First-principles data

According to transition-state theory on HSE06-D3(BJ)//r²SCAN+rVV10, the reaction O-[C3H9Si]* + LaCp3 → O-La(C5H5)2* + [C3H9Si]C5H5 (LaCp3 = tris(cyclopentadienyl)lanthanum) at a full inhibitor layer of (dimethylamino)trimethylsilane (bound by SiMe3(NMe2) + H* → SiC3H9* + C2H7N; 2.5 per nm²), less one molecule per cell, on amorphous HfO₂ with 6.7×10¹⁴ OH/cm² (1.19 nm² supercell, gas pressure 10 Pa) (remark: not checked against measurements; a spectator ligand has slipped on or left its metal; one patch of a glass that a learned potential made; with estimated vibrations) has a log10 of the first-order rate constant for reaction of the adsorbed species, in s⁻¹, at 250 °C of -12.1.